1. RbRhS₂O₈ [C2/m]: HSE06 calculated direct band gap 3.45 eV, calculated E_gap with SO coupling 3.44 eV
2. PaBi₂K₃O₉ [P3̄m1]: r²SCAN calculated direct band gap 0.48 eV, calculated E_gap with SO coupling 0.30 eV
3. Cu₂BaTe₂ [I4/mmm]: HSE06 calculated direct band gap 0.76 eV, calculated E_gap with SO coupling 0.58 eV, calculated minimum vertical band gap in the presence of SOC 0.58 eV
4. K₄B₁₀O₁₉H₄ [C2/c]: HSE06 calculated direct band gap 7.01 eV, calculated E_gap with SO coupling 7.01 eV
5. NpBi₂Tl₃Se₆ [C2/m]: HSE06 calculated direct band gap 1.21 eV
6. PtTeCl₂ [P2₁/m]: HSE06 calculated direct band gap 2.33 eV, calculated E_gap with SO coupling 2.12 eV, calculated minimum vertical band gap in the presence of SOC 2.30 eV
7. TlVCl4 [I41/amd]: r2SCAN+U+rVV10 calculated direct band gap 2.11 eV, calculated E_gap with SO coupling 2.00 eV
8. C₄H₁₀Cl₄NbS₂ [P2₁]: HSE06 calculated direct band gap 1.84 eV
9. NiBa₃ON₂ [P4/mmm]: HSE06 calculated direct band gap 1.96 eV
10. RhSrKCl₆ [P3̄1c]: HSE06 calculated direct band gap 3.67 eV, calculated E_gap with SO coupling 3.63 eV
11. Na3AlH6 [P21/c]: HSE06 calculated direct band gap 4.00 eV, calculated E_gap with SO coupling 4.00 eV
12. UTl₃Ge₂Se₆ [C2/m]: HSE06 calculated direct band gap 1.58 eV